interstitial hafnium close to the interface of m-HfO2(001) with amorphous SiO2, z = 1.1 Å into a-SiO2 (z = 0 at interface 2), nearest bonded atoms 5 O at q = +4 and 6 O at q = -2 by r2SCAN (remark: one site in one model; one charge is only metastable; includes a wider rearrangement of the stack; the defect moves or rebonds away from this site; the same calculation in HSE06 missed its lab check) → Fermi level above the monoclinic HfO2 VBM at which charge states 0 and -1 have equal formation energy 4.92 eV, Fermi level above the monoclinic HfO2 VBM at which charge states 0 and -2 have equal formation energy 4.81 eV, Fermi level above the monoclinic HfO2 VBM at which charge states -1 and -2 have equal formation energy 4.70 eV
dissociative electron attachment to gas-phase CCl3O yielding Cl⁻ and COCl2, parent molecule: trichloromethoxy radical by r2SCAN-D4//ωB97X-D3(BJ) (remark: not checked against measurements) → thermochemical threshold at 0 K -4.04 eV
pristine α-Al2O3(0001), surface Al atom (bonded to 3 O, and to N of the adsorbate; 0.6 Å above the adsorbate-free surface's top heavy atom; one of 2 alike) beside reacted SiMe2(NMe2)2 (split into C4H12NSi (on Al and O) and C2H6N (on Al)), 0.73 nm⁻² coverage by HSE06 ΔSCF on r2SCAN+rVV10 geometries (remark: its lab check passed, but had no case like this; its calibration, in a metal, may not carry over; other products may be lower) → EB(Al 2p3/2) (adsorbate-free surface E_vac = 0, calibrated to one experimental line) 77.82 eV
hydrogen-terminated Si-face 4H-SiC(0001) surface (one H on each surface Si), band of the Si-H stretch of SiH bonded to three C (the lower in wavenumber of 2 such; 2 modes per cell) at the reacting site after the step Si-H* + HfCl4 → Si-HfCl3* + HCl, cell covering 1.0 square nanometres by PBEsol (remark: not checked against measurements; the product may have lower forms; rough, from few k-points) → in-plane infrared intensity Ix + Iy per cell 520 km/mol
polar orthorhombic (Pca21) Hf0.5Zr0.5O2 with Ba on 6.25% of the cation sites and compensating vacancies on 3.12% of the O sites, single-domain (111) epitaxial film at -2% in-plane biaxial strain, single Hf15Zr15Ba2O62 SQS, 1 ∥ long axis, 3 ∥ polarization defined relative to the fluorite phase by r2SCAN+rVV10 (remark: not checked against measurements) → elastic stiffness coefficient c44 (Voigt notation) 90 GPa, elastic stiffness coefficient c55 (Voigt notation) 85 GPa, elastic stiffness coefficient c66 (Voigt notation) 108 GPa
step in which adsorbed RhCl(PF3)2 and adsorbed AlCl2 react to give adsorbed Rh(PF3)2 and adsorbed AlCl3 on Al/Rh-terminated RhAl(110) by harmonic transition-state theory on optB88-vdW//rev-vdW-DF2 (remark: the same calculation in rev-vdW-DF2 missed its lab check on barriers) → log10 kb (s⁻¹ per site, unit coverages) at 300 °C 7.1
Ge(OMe)4 adsorbed on bare Cu(111), coverage 1.14 per nm², reacted: split into GeC3H9O3 (on Cu) and CH3O (on Cu), 1 Ge-O bond opened by r2SCAN+rVV10 (remark: this method missed its lab check; other products may be lower) → reaction energy for chemisorption from the gas, with reaction at the surface (negative = exothermic) -2.02 eV
rhombohedral ZnInGaO4 (#160), Sn(In), ordered cell, defect charge +1 by r2SCAN → interatomic separation r(Sn-O) for the 6 O atoms closest to Sn 2.10 Å, Sn–O stretching force constant for the 6 nearest O neighbors 6.3 eV/Å²
isolated slab with 8 metal-atom layers built from bulk P21/c HfO2 in the (110) orientation, 3 O replaced by NH on each surface per 38 Å² cell by r2SCAN+rVV10 (remark: not checked against measurements; sensitive to the arrangement of H; the k-mesh can miss a band edge) → E_vac − E_CBM(bulk) averaged over both faces 0.83 eV
hydrolytic cleavage of the silicon–oxygen bond of the SiO2 model compound Si(OSiH3)(OH)2-OSiH3 by H2O in an aqueous medium, +3 explicit H2O, pure H2O, associative by ωB97M-V/SMD//B3LYP-D4 (remark: this method missed its lab check) → electronic energy of the pre-reaction complex with respect to the separated reactants -41.8 kJ/mol, electronic energy of the first transition state (Si-O bond formation) relative to the separated reactants -4.3 kJ/mol, electronic energy of intermediate 1 (adduct) referenced to the infinitely separated reactants -12.7 kJ/mol, TS2 electronic energy (2 × H transfer, vs. free reactants) 21.3 kJ/mol, INT2 (adduct) electronic energy relative to infinitely separated reactants 18.5 kJ/mol, TS3 electronic energy (H transfer, vs. free reactants) 16.4 kJ/mol
cubic BAs (F-43m), N on As's site, charge -1, 1 unpaired electron, N relaxed off the site by PBEsol (remark: from a small supercell, whose images affect the defect strongly) → on-site force constant of N along the softest direction 8.3 eV/Å², intermediate principal on-site spring constant k_mid of nitrogen 25.5 eV/Å², on-site force constant of N along the stiffest direction 25.5 eV/Å²
Al (Fm-3m), F trapped at a vacancy, F next to 3 Al by r2SCAN → smallest ħω of the three localized F modes in a rigid host lattice 31 meV, F vibrational energy ħω (middle of three modes, frozen host lattice) 33 meV, ħω_max of the three F modes (fixed host) 33 meV